Calculated properties

crystal, theory, remark, Ea for hopping along the fast-diffusion direction [eV]
one Ta atom adsorbed on the Pt(111) slab with an applied equibiaxial tensile strain of 3%, RPBE, not checked against measurements, 0.371